DFT results

[PBEsol] (001)-oriented Rh₂Pt₃ surface in I4/mmm, 9.7 Å film: work function φ = 5.7 eV
[HISS] Hf3Ir2RhAl3 in P-62m, (10-10) surface, 18.6 Å film: work function φ = 4.2 eV
[r2SCAN] Sc₆Zn₅Sn, (010)-oriented slab, about 7 Å thick ({110} on the underlying cubic axes), with Lu for the outermost Sc: work function φ = 3.6 eV
[vdW-DF3-opt1] (100)-oriented Zr₂PtNi₂ surface in P4/mbm, 10.3 Å film: work function φ = 3.9 eV
[r2SCAN+rVV10] (110)-oriented Ti₃Fe₂Pd surface in P4/mmm, 4.1 Å film: work function φ = 4.3 eV
[BLYP] (11-20)-oriented Pt₃Pd₂Zn₄ surface in P-3m1, 6.4 Å film: work function φ = 4.5 eV
[HSE06] (001)-oriented FePt₃Ga surface in C2/c, 6.6 Å film: work function φ = 4.9 eV
[HISS] TaV₅W₆, (001)-oriented slab, about 13 Å thick ({110} on the underlying cubic axes), with Hf for the outermost V: work function φ = 5.1 eV
[HSE06] (001)-oriented TiGa₂ surface in I4₁/amd, 12.1 Å film: work function φ = 4.1 eV
[HSE06] (100)-oriented Y₂Au₂Pb surface in P4₂/mnm, 15.9 Å film: work function φ = 3.5 eV
[LDA] Nb₂C (diniobium carbide) in P-3m1, (10-10) slab, 13.5 Å film: work function φ = 3.6 eV
[LDA] (010)-oriented Sc₆NiZn₅ surface in Cmmm, 20.8 Å film: work function φ = 3.3 eV
[HSE06] (11-20)-oriented IrPd₅ surface in P-6m2, 5.5 Å film: work function φ = 5.1 eV
[PBEsol] (101)-oriented Nb₂Si surface in I4/mcm, 7.8 Å film: work function φ = 4.0 eV
[rVV10] ZrSnS₂Te₂ in Pm, atomically thin sheet, 5 layers (remark: doubtful): work function φ = 5.7 eV
[PBEsol] AuAg3 in C2/m, (010) surface, 4.3 Å film (remark: doubtful): work function φ = 4.7 eV
[vdW-DF-cx] (10-11)-oriented Ag₂Cu₅ surface in R-3m, 11.5 Å film: work function φ = 4.4 eV
[PBEsol] (100)-oriented Hf₂Zn₂Ga surface in P4/mbm, 9.6 Å film: work function φ = 3.7 eV
[PBEsol] (101)-oriented Sc₅Ru₄Rh surface in P4/mmm, 9.3 Å film: work function φ = 3.6 eV
[HISS] TiAuAl, (11-20) film, about 11 Å thick, with In for the outermost Al: work function φ = 4.6 eV
[PBEsol] La3Pt3Ni in Imm2, (100) surface, 6.0 Å film: work function φ = 3.5 eV
[r2SCAN] (110)-oriented Zr₂Pt₂GaBi surface in I-42d, 6.7 Å film: work function φ = 4.0 eV
[HSE06] (001)-oriented Ta₂Ru surface in I4/mmm, 14.5 Å film: work function φ = 4.3 eV
[PBEsol] (001)-oriented BaPdGe surface in P2₁3, 10.1 Å film: work function φ = 3.1 eV
[HSE06] CaLaInGa in F-43m, (110) surface, 5.3 Å film: work function φ = 3.3 eV
[HSEsol] (100)-oriented CaScPt₂Al surface in I-4m2, 8.3 Å film: work function φ = 3.4 eV
[r2SCAN+SOC] (101)-oriented Zr₂TiZn₃ surface in P4/mmm, 6.1 Å film: work function φ = 3.8 eV
[vdW-DF3-opt1] NbRhAl₂, (110)-oriented slab, about 8 Å thick (on the ordered crystal's own axes), with Ru for the outermost Al: work function φ = 5.0 eV
[r2SCAN] (311)-oriented L12 TaCo₃ surface in Pm-3m, 4.3 Å film (remark: doubtful): work function φ = 4.4 eV
[PBEsol] (11-20)-oriented BaPdAg₂ surface in R-3m, 9.3 Å film: work function φ = 3.5 eV
[PBEsol] TiTaNb2C3 in R3m, (11-20) surface, 6.2 Å film: work function φ = 3.6 eV
[rev-vdW-DF2] Ba2Pt3, (110) film, about 7 Å thick: work function φ = 3.2 eV